{"formula": "In12PSn10Te23Y2", "sg": "Imm2, #44", "case": "(101) facet", "xc": "r2SCAN+rVV10", "surface formation energy [J m-2]": 0.4}
{"formula": "B4O8Th", "sg": "Pnma, #62", "case": "(110) facet", "xc": "r2SCAN", "surface formation energy [J m-2]": 1.0}
{"formula": "intermetallic Sc2CoAl3", "sg": "P6_3/mmc, #194", "case": "(10-10) facet", "xc": "r2SCAN", "surface formation energy [J m-2]": 1.5}
{"formula": "Os2TaSi", "sg": "Fm-3m", "case": "(110) surface", "xc": "r2SCAN", "surface formation energy [J m-2]": 1.2}
{"formula": "6H-barium germanate", "sg": "P6_3/mmc, #194", "case": "(11-22) facet", "xc": "r2SCAN", "surface formation energy [J m-2]": 0.8}
{"formula": "intermetallic La6PtGa2", "sg": "P-62m, #189", "case": "(11-21) facet", "xc": "r2SCAN", "surface formation energy [J m-2]": 0.9}
{"formula": "intermetallic Fe6Ga", "sg": "R-3m, #166", "case": "(11-20) facet", "xc": "r2SCAN", "surface formation energy [J m-2]": 2.2}
{"formula": "BaIr2P2 (barium iridium phosphide)", "sg": "P3_221, #154", "case": "(10-11) facet", "xc": "r2SCAN", "remark": "may be polar", "surface formation energy [J m-2]": 1.2}
{"formula": "Ra2N (radium nitride)", "sg": "P-3m1, #164", "case": "(01-11) facet", "xc": "r2SCAN+D4", "surface formation energy [J m-2]": 0.3}
{"formula": "B8Ba23HgO24Sb8", "sg": "Cm, #8", "case": "(11-2) facet", "xc": "r2SCAN", "surface formation energy [J m-2]": 0.6}
{"formula": "lithium nitride hydride", "sg": "I4_1/a, #88", "case": "(123) facet", "xc": "r2SCAN", "surface formation energy [J m-2]": 0.6}
{"formula": "intermetallic CsLa3Eu2", "sg": "P-3m1, #164", "case": "(0001) facet", "xc": "r2SCAN+rVV10", "surface formation energy [J m-2]": 0.1}
{"formula": "Ca5La2Ti8O24 (calcium lanthanum titanium oxide)", "sg": "Pm, #6", "case": "(001) facet", "xc": "r2SCAN", "remark": "may be polar", "surface formation energy [J m-2]": 1.2}
{"formula": "Ba2Ca2H5RbS4Sr2", "sg": "Ccce, #68", "case": "(100) facet", "xc": "r2SCAN", "surface formation energy [J m-2]": 0.4}
{"formula": "intermetallic Fe2VAl", "sg": "Fm-3m, #225", "case": "(100) facet, no spin", "xc": "r2SCAN", "remark": "may be polar", "surface formation energy [J m-2]": 3.9}
{"formula": "intermetallic TaPd3", "sg": "P6_3/mmc, #194", "case": "(0001) facet", "xc": "r2SCAN", "surface formation energy [J m-2]": 1.8}
{"formula": "PdAu2", "sg": "P-3m1", "case": "(0001) surface", "xc": "r2SCAN", "surface formation energy [J m-2]": 0.9}
{"formula": "intermetallic CuAl", "sg": "Pm-3m, #221", "case": "(211) facet", "xc": "r2SCAN", "surface formation energy [J m-2]": 1.0}
{"formula": "Sc3GaO6 (scandium gallium oxide)", "sg": "R-3, #148", "case": "(11-23) facet", "xc": "r2SCAN", "surface formation energy [J m-2]": 1.4}
{"formula": "Pt3InGe5 (platinum indium germanide)", "sg": "Imm2, #44", "case": "(010) facet", "xc": "r2SCAN", "surface formation energy [J m-2]": 0.8}
{"formula": "BaAuSi", "sg": "P63/mmc", "case": "(11-24) surface", "xc": "r2SCAN", "surface formation energy [J m-2]": 0.7}
{"formula": "N3O10V", "sg": "P2_1/c, #14", "case": "(210) facet", "xc": "r2SCAN+rVV10", "surface formation energy [J m-2]": 0.1}
{"formula": "AcNiC2", "sg": "Amm2", "case": "(100) surface, no spin", "xc": "r2SCAN", "surface formation energy [J m-2]": 1.4}
{"formula": "intermetallic MgRhIn", "sg": "F-43m, #216", "case": "(331) facet", "xc": "PBEsol", "surface formation energy [J m-2]": 1.1}
{"formula": "I2O15Zn8", "sg": "P-31m, #162", "case": "(0001) facet", "xc": "r2SCAN", "remark": "may be polar", "surface formation energy [J m-2]": 1.7}
{"formula": "Ta3Be2Si", "sg": "Cmcm", "case": "(113) surface", "xc": "r2SCAN", "surface formation energy [J m-2]": 2.9}
{"formula": "BrClMn", "sg": "Pmmn, #59", "case": "(101) facet", "xc": "r2SCAN+rVV10", "surface formation energy [J m-2]": 0.2}
{"formula": "CaGeO6SrTi", "sg": "R3, #146", "case": "(02-21) facet", "xc": "r2SCAN", "surface formation energy [J m-2]": 1.1}
{"formula": "niobium arsenide", "sg": "Pmmn, #59", "case": "(001) facet", "xc": "r2SCAN", "surface formation energy [J m-2]": 0.9}
{"formula": "Li2PtSb", "sg": "F-43m", "case": "(221) surface", "xc": "r2SCAN+rVV10", "surface formation energy [J m-2]": 0.9}
{"formula": "ScReN3", "sg": "Cmcm", "case": "(130) surface", "xc": "r2SCAN", "remark": "perhaps lowered by a distortion", "surface formation energy [J m-2]": 1.0}
{"formula": "LiZnCl3 (lithium zinc chloride)", "sg": "R-3, #148", "case": "(2-1-13) facet", "xc": "r2SCAN", "surface formation energy [J m-2]": 0.1}